Simulation summary

crystal  space group  case  functional  remark  result
L11 CuPt  R-3m  -  vdW-DF-C09  -  density of states within about 0.2 eV of the Fermi energy 0.430 states/eV per atom; mean Fermi velocity ⟨v_F⟩ 7.345 10⁵ m/s
SrCu₂As₂  I4/mmm  -  PBEsol  -  density of states within about 0.2 eV of the Fermi energy 0.392 states/eV per atom; direction-averaged ω_p 4.036 eV; ħω_p,ab 4.113 eV; intraband plasma energy for polarisation parallel to the c axis 3.878 eV; ρ_0λ averaged over transport directions 16.60 10⁻¹⁶ Ω m²; in-plane ρλ product 16.80 10⁻¹⁶ Ω m²
Sn₂Pb₅Si  R3m  -  rVV10  -  density of states within about 0.2 eV of the Fermi energy 0.247 states/eV per atom
VSnS₄  Cmmm  at 0.5 GPa  LDA  -  density of states within about 0.2 eV of the Fermi energy 0.483 states/eV per atom; spin polarization P close to the Fermi level 53.33 %; maximum local spin moment 0.872 μ_B
TiZn₃  Pm3̄m  on the lattice of VZn3  WC  -  density of states within about 0.2 eV of the Fermi energy 0.713 states/eV per atom; mean Fermi velocity ⟨v_F⟩ 3.789 10⁵ m/s; Voigt–Reuss–Hill shear modulus 68.49 GPa; modulus of elasticity (Hill average) 180.5 GPa; C11 205.1 GPa; C12 145.1 GPa
Mg₄AuBi₂Sb₃  Pm  +2.4% uniaxial strain along [100]  PBE  -  density of states within about 0.2 eV of the Fermi energy 0.100 states/eV per atom; energy relative to the unstrained structure 1.497 meV per atom; σ (uniaxial, tension positive) 0.652 GPa
TiS2  P-3m1  -  GFN1-xTB (tight binding)  doubtful: it relaxed to a cell whose proportions differ from the given one's by over 8%  density of states within about 0.2 eV of the Fermi energy 0.361 states/eV per atom; mean Fermi velocity ⟨v_F⟩ 1.001 10⁵ m/s
CoTiO₂Br₂  -  sheet, -2% uniaxial strain in its plane, at right angles to a shortest lattice vector  LDA  doubtful  density of states within about 0.2 eV of the Fermi energy 0.506 states/eV per atom; spin polarization P close to the Fermi level -94.23 %
Ti₄MoN₅  P6̄m2  on the lattice of W4MoN5  revPBE  -  density of states within about 0.2 eV of the Fermi energy 0.835 states/eV per atom
L12 TaIr3  Pm-3m  -  PBE  -  density of states within about 0.2 eV of the Fermi energy 0.374 states/eV per atom; mean Fermi velocity ⟨v_F⟩ 5.957 10⁵ m/s; direction-averaged ω_p 5.237 eV; ρ_0λ averaged over transport directions 13.52 10⁻¹⁶ Ω m²
ReMoO₆  P4mm  +3% uniaxial strain along [100], other dimensions held  PBEsol  -  density of states within about 0.2 eV of the Fermi energy 0.169 states/eV per atom; σ (uniaxial, tension positive) 10.51 GPa
tetranickel nitride (Ni₄N)  P4̄3m  -1% biaxial strain in the (001) plane  PBE  -  density of states within about 0.2 eV of the Fermi energy 0.939 states/eV per atom; energy relative to the unstrained structure 0.123 meV per atom; avg. in-plane stress (+ = tension) -0.237 GPa
Ag₂Cu₃Al₃  C2/m  at 6 GPa  r2SCAN  -  density of states within about 0.2 eV of the Fermi energy 0.211 states/eV per atom
PdNiSi  P3m1  -  r2SCAN  doubtful: it relaxed to a cell whose proportions differ from the given one's by over 8%  density of states within about 0.2 eV of the Fermi energy 0.388 states/eV per atom
Ge₂P₂Te  -  sheet, +2.4% biaxial strain in its plane  PW91  -  density of states within about 0.2 eV of the Fermi energy 0.418 states/eV per atom; energy relative to the unstrained structure 12.61 meV per atom; mean in-plane stress (σ_xx + σ_yy)/2 (negative in compression) 3.431 N/m
TaMoCo₆  P6̄m2  -2.25% biaxial strain in the (0001) plane, other dimensions held  PBEsol  -  density of states within about 0.2 eV of the Fermi energy 0.920 states/eV per atom; energy relative to the unstrained structure 26.14 meV per atom; avg. in-plane stress (+ = tension) -17.52 GPa
ordered NiGe₀.₅Si₀.₅  P2₁/m  at 2.5 GPa  MS2  -  density of states within about 0.2 eV of the Fermi energy 0.273 states/eV per atom
Ba₂TiTaO₆  P4/mmm  +3.38% shear strain between [100] and [001]  PBE  -  density of states within about 0.2 eV of the Fermi energy 0.236 states/eV per atom; energy relative to the unstrained structure 4.638 meV per atom; shearing stress (τ) 3.271 GPa
Ru3Ni  Pmmm  +1% biaxial strain in the (001) plane  PBE  -  density of states within about 0.2 eV of the Fermi energy 1.214 states/eV per atom; mean Fermi velocity ⟨v_F⟩ 3.767 10⁵ m/s; energy relative to the unstrained structure 4.523 meV per atom; avg. in-plane stress (+ = tension) 5.382 GPa
Ba₃Sr₂Bi₃  P4̄m2  -  PBE+D3(BJ)  -  density of states within about 0.2 eV of the Fermi energy 0.589 states/eV per atom
MoHf₃N₄  R3̄m  at 1.5 GPa  PBEsol  -  density of states within about 0.2 eV of the Fermi energy 0.405 states/eV per atom
ZrTi5  P-6m2  at 20 GPa  r2SCAN  -  density of states within about 0.2 eV of the Fermi energy 0.763 states/eV per atom
OsSi  Pm-3m  -  PBE  -  density of states within about 0.2 eV of the Fermi energy 0.145 states/eV per atom; total energy with respect to the P213 structure 15.37 meV per atom
Pb₂SrIrO₆  Fm3̄m  at 3 GPa  LDA  -  density of states within about 0.2 eV of the Fermi energy 0.534 states/eV per atom